Calculated properties

[r2SCAN+D3(BJ)-ATM] Na3AsS4 (I-43m): volume = 21.3 Å³/atom